First-principles data

| crystal | symmetry | theory | result | measured |
|---|---|---|---|---|
| Ba2AlSiP | P21/m, monoclinic | DFT (PBEsol) | G_Hill 12.27 GPa; E_Hill 31.94 GPa; Poisson's ratio (Hill) 0.302; longitudinal sound velocity vl (polycrystalline) 3.358 km/s; isotropic aggregate VS 1.789 km/s; Debye temperature from elastic constants 188.9 K | - |
| Ti3TaMo8 | Immm | PET-OMat-S (machine-learned potential) | G_Hill 70.48 GPa; E_Hill 189.5 GPa; Poisson's ratio (Hill) 0.344; longitudinal sound velocity vl (polycrystalline) 5.603 km/s; isotropic aggregate VS 2.731 km/s; Debye temperature from elastic constants 362.6 K | - |
| TiW6 | R-3 | PET-OMAD-S (machine-learned potential) | G_Hill 101.7 GPa; E_Hill 270.3 GPa; elastic modulus C11 400.9 GPa; elastic modulus C12 193.1 GPa; elastic modulus C13 192.9 GPa; elastic modulus C33 400.4 GPa | - |
| Sc4BiSbS2 | C2/c, monoclinic | PET-OMAD-S (machine-learned potential) | G_Hill 43.41 GPa; E_Hill 108.8 GPa; Γ-point frequency of the computational cell's topmost phonon branch 281.4 cm-1; mixing enthalpy with respect to Pmmn Sc2SbS and Pmmn Sc2BiS 2.346 meV per atom; Poisson's ratio (Hill) 0.253; longitudinal sound velocity vl (polycrystalline) 4.857 km/s | - |
| wolframite indium tantalate | P2/c, monoclinic | DFT (PBEsol) | G_Hill 71.50 GPa; E_Hill 189.6 GPa; Poisson's ratio (Hill) 0.326; longitudinal sound velocity vl (polycrystalline) 5.798 km/s; isotropic aggregate VS 2.949 km/s; Debye temperature from elastic constants 428.4 K | - |
| Bi2SSe2 | C2/m, monoclinic | rVV10 | G_Hill 22.04 GPa; E_Hill 55.51 GPa; Poisson's ratio (Hill) 0.260 | - |
| Zr3TiCo4Ge4 | Cm | PET-OMat-S (machine-learned potential) | G_Hill 61.52 GPa; E_Hill 161.2 GPa; Γ-point frequency of the computational cell's topmost phonon branch 271.3 cm-1; mixing enthalpy with respect to P63mc TiCoGe and P63mc ZrCoGe 5.654 meV per atom; Poisson's ratio (Hill) 0.310; longitudinal sound velocity vl (polycrystalline) 5.436 km/s | - |
| boron phosphide | P42/mnm, tetragonal | PET-MAD-S 1.6 (machine-learned potential) | G_Hill 128.5 GPa; E_Hill 302.7 GPa; elastic modulus C11 318.5 GPa; elastic modulus C12 83.11 GPa; elastic modulus C13 48.70 GPa; elastic modulus C33 417.0 GPa | BP (F-43m): shear modulus = 136 GPa, Young's modulus = 324 GPa |
| Mn2AlSi | P4/mmm | PET-OMat-S (machine-learned potential) | G_Hill 76.77 GPa; E_Hill 199.5 GPa; elastic modulus C11 220.2 GPa; elastic modulus C12 148.2 GPa; elastic modulus C13 125.0 GPa; elastic modulus C33 256.8 GPa | - |
| SrPdAg | Imma, orthorhombic | PET-OMat-S (machine-learned potential) | G_Hill 24.87 GPa; E_Hill 65.82 GPa; Poisson's ratio (Hill) 0.323; longitudinal sound velocity vl (polycrystalline) 3.576 km/s; isotropic aggregate VS 1.827 km/s; Debye temperature from elastic constants 216.1 K | - |
| InGa5BAs7 | R3m, rhombohedral | GFN1-xTB (tight binding) | G_Hill 24.67 GPa; E_Hill 65.74 GPa; elastic modulus C11 93.76 GPa; elastic modulus C12 55.32 GPa; elastic modulus C13 40.91 GPa; elastic modulus C33 128.3 GPa | - |
| Na2NiSe2 | Cmc21, orthorhombic | r2SCAN meta-GGA | G_Hill 16.78 GPa; E_Hill 44.01 GPa; Γ-point frequency of the computational cell's topmost phonon branch 286.4 cm-1; Poisson's ratio (Hill) 0.311; longitudinal sound velocity vl (polycrystalline) 3.861 km/s; isotropic aggregate VS 2.022 km/s | - |
| Zr2CuAg3Si4 | C222, orthorhombic | PET-OMAD-S (machine-learned potential) | G_Hill 45.56 GPa; E_Hill 122.7 GPa; Γ-point frequency of the computational cell's topmost phonon branch 534.2 cm-1; mixing enthalpy with respect to I4/mmm ZrCu2Si2 and I4/mmm ZrAg2Si2 17.98 meV per atom; Poisson's ratio (Hill) 0.347; longitudinal sound velocity vl (polycrystalline) 5.236 km/s | - |
| Nb4SnC2S | P-6m2 | PET-OMat-S (machine-learned potential) | G_Hill 103.2 GPa; E_Hill 256.1 GPa; elastic modulus C11 285.3 GPa; elastic modulus C12 80.70 GPa; elastic modulus C13 112.3 GPa; elastic modulus C33 306.5 GPa | - |
| LiSc2BiO6 | R3, rhombohedral | DFT (PBEsol) | G_Hill 56.28 GPa; E_Hill 144.7 GPa; elastic modulus C11 206.4 GPa; elastic modulus C12 93.76 GPa; elastic modulus C13 63.18 GPa | - |
| Co5Pd3 | Amm2 | MEAM (force field) | G_Hill 132.5 GPa; E_Hill 343.0 GPa; Γ-point frequency of the computational cell's topmost phonon branch 325.0 cm-1; mixing energy relative to Co and Pd in the P63/mmc structure -129.3 meV per atom; Poisson's ratio (Hill) 0.294; longitudinal sound velocity vl (polycrystalline) 6.702 km/s | - |
| TlIn3ZrTe4 | P-1, triclinic | MACE-MPA-0 (machine-learned potential) | G_Hill 8.56 GPa; E_Hill 21.96 GPa; Γ-point frequency of the computational cell's topmost phonon branch 136.3 cm-1; Poisson's ratio (Hill) 0.283; longitudinal sound velocity vl (polycrystalline) 2.105 km/s; isotropic aggregate VS 1.157 km/s | - |
| MnFe3Ni3 | R3m | PET-OMat-S (machine-learned potential) | G_Hill 71.14 GPa; E_Hill 156.8 GPa; elastic modulus C11 211.8 GPa; elastic modulus C12 29.42 GPa; elastic modulus C13 -27.48 GPa; elastic modulus C33 221.2 GPa | - |
| Mg2ZnS2Se | Cmc21 | PET-MAD-S 1.6+D3(BJ) (machine-learned potential) | G_Hill 22.10 GPa; E_Hill 59.22 GPa; Poisson's ratio (Hill) 0.340; longitudinal sound velocity vl (polycrystalline) 5.355 km/s; isotropic aggregate VS 2.638 km/s; Debye temperature from elastic constants 312.8 K | - |
| La2FeCo3As2N2 | Cm, monoclinic | MACE-MPA-0 (machine-learned potential) | G_Hill 58.46 GPa; E_Hill 150.0 GPa; Γ-point frequency of the computational cell's topmost phonon branch 520.5 cm-1; mixing enthalpy with respect to Cmcm LaCo2AsN and Cmcm LaFe2AsN -1.287 meV per atom; Poisson's ratio (Hill) 0.283; longitudinal sound velocity vl (polycrystalline) 4.903 km/s | - |
| SrBiVO5 | P-1, triclinic | PET-OMat-S+D3(BJ) (machine-learned potential) | G_Hill 25.79 GPa; E_Hill 63.67 GPa; Poisson's ratio (Hill) 0.234; longitudinal sound velocity vl (polycrystalline) 3.637 km/s; isotropic aggregate VS 2.142 km/s; Debye temperature from elastic constants 281.7 K | - |
| Sc2RhPd | P4/mmm, tetragonal | MACE-MPA-0 (machine-learned potential) | G_Hill 41.79 GPa; E_Hill 112.0 GPa; elastic modulus C11 170.6 GPa; elastic modulus C12 89.38 GPa; elastic modulus C13 93.93 GPa; elastic modulus C33 155.6 GPa | - |
| barium hexafluoroplumbate | R-3, rhombohedral | PET-MAD-S 1.6 (machine-learned potential) | G_Hill 22.99 GPa; E_Hill 58.24 GPa; elastic modulus C11 78.68 GPa; elastic modulus C12 23.48 GPa; elastic modulus C13 15.19 GPa; elastic modulus C33 112.1 GPa | - |
| Cd3Se2Te | I-4m2 | Stillinger-Weber (force field) | G_Hill 25.98 GPa; E_Hill 66.20 GPa; elastic modulus C11 83.40 GPa; elastic modulus C12 26.17 GPa; elastic modulus C13 35.61 GPa; elastic modulus C33 78.00 GPa | - |
| Cu2HgGeS3Se | Cm, monoclinic | DFT (PBEsol) | G_Hill 27.47 GPa; E_Hill 73.53 GPa; Poisson's ratio (Hill) 0.338; longitudinal sound velocity vl (polycrystalline) 4.365 km/s; isotropic aggregate VS 2.157 km/s; Debye temperature from elastic constants 264.6 K | - |
| CsK4CuBi2 | R-3m | PET-OMat-S (machine-learned potential) | G_Hill 4.66 GPa; E_Hill 12.39 GPa; elastic modulus C11 26.42 GPa; elastic modulus C12 10.33 GPa; elastic modulus C13 5.74 GPa; elastic modulus C33 16.93 GPa | - |
| Ti5Ru4Ga | P4/mmm, tetragonal | PET-OMat-S (machine-learned potential) | G_Hill 86.35 GPa; E_Hill 223.2 GPa; elastic modulus C11 322.6 GPa; elastic modulus C12 116.6 GPa; elastic modulus C13 124.8 GPa; elastic modulus C33 248.1 GPa | - |
| Ba2MgAgAl4 | C2/m, monoclinic | PET-OMAD-S (machine-learned potential) | G_Hill 22.56 GPa; E_Hill 55.86 GPa; Γ-point frequency of the computational cell's topmost phonon branch 310.8 cm-1; mixing enthalpy with respect to R-3m BaAgAl2 and R-3m BaMgAl2 5.506 meV per atom; Poisson's ratio (Hill) 0.238; longitudinal sound velocity vl (polycrystalline) 4.093 km/s | - |
| Zn5STe4 | Imm2 | Stillinger-Weber (force field) | G_Hill 26.56 GPa; E_Hill 70.66 GPa; Poisson's ratio (Hill) 0.330; longitudinal sound velocity vl (polycrystalline) 4.391 km/s; isotropic aggregate VS 2.210 km/s; Debye temperature from elastic constants 247.3 K | - |
| Cd2Hg2ZnSe5 | Cm | MACE-MPA-0 (machine-learned potential) | G_Hill 14.34 GPa; E_Hill 38.60 GPa; Γ-point frequency of the computational cell's topmost phonon branch 188.2 cm-1; Poisson's ratio (Hill) 0.346; longitudinal sound velocity vl (polycrystalline) 3.135 km/s; isotropic aggregate VS 1.521 km/s | - |
| aluminum monoselenide | Cm, monoclinic | rev-vdW-DF2 | G_Hill 18.23 GPa; E_Hill 45.47 GPa; Poisson's ratio (Hill) 0.247 | - |
| Ca4NiO6 | R-3c | PET-OMat-S+D3(BJ) (machine-learned potential) | G_Hill 67.95 GPa; E_Hill 171.0 GPa; elastic modulus C11 197.6 GPa; elastic modulus C12 76.51 GPa; elastic modulus C13 66.38 GPa; elastic modulus C33 249.5 GPa | - |